First-principles data

* Co2GaGe [Fm-3m]: DFT-r2SCAN modulus of rigidity 57 GPa, Young's modulus (Y) 154 GPa
* P4S10 [R3]: r²SCAN+rVV10 modulus of rigidity 4 GPa, Young's modulus (Y) 10 GPa
* KSbO2 [C2/c]: r²SCAN+rVV10 modulus of rigidity 21 GPa, Young's modulus (Y) 52 GPa
* FeRhSnTi [F-43m]: DFT-r2SCAN modulus of rigidity 72 GPa, Young's modulus (Y) 189 GPa
* AlF3 [I4132]: DFT-r2SCAN modulus of rigidity 13 GPa, Young's modulus (Y) 36 GPa
* BiBrHg3SSe3 [P63mc]: r²SCAN+rVV10 modulus of rigidity 15 GPa, Young's modulus (Y) 40 GPa
* NiAs-type MnSe [P63/mmc]: DFT-r2SCAN modulus of rigidity 33 GPa, Young's modulus (Y) 86 GPa
* Fe3Li4Na9O27Ti5Zr3 [P3]: DFT-r2SCAN modulus of rigidity 52 GPa, Young's modulus (Y) 133 GPa
* D019 Mn3Ga [P63/mmc]: DFT-r2SCAN modulus of rigidity 61 GPa, Young's modulus (Y) 148 GPa
* CrSiZr [P-62m]: DFT-r2SCAN modulus of rigidity 102 GPa, Young's modulus (Y) 246 GPa
* Ca2ClF2K2N [R-3m]: DFT-r2SCAN modulus of rigidity 25 GPa, Young's modulus (Y) 65 GPa
* Fe10Ni6O21 [P-3]: r²SCAN+U modulus of rigidity 92 GPa, Young's modulus (Y) 239 GPa
* Ho2O13Te5 [P-1]: r²SCAN+rVV10 modulus of rigidity 34 GPa, Young's modulus (Y) 83 GPa
* MnNiP [P-62m]: DFT-r2SCAN modulus of rigidity 85 GPa, Young's modulus (Y) 214 GPa
* AgF5Fe2O [Pmma]: r²SCAN+U modulus of rigidity 38 GPa, Young's modulus (Y) 98 GPa
* Al4Co2Ni [I4/mmm]: DFT-r2SCAN modulus of rigidity 91 GPa, Young's modulus (Y) 226 GPa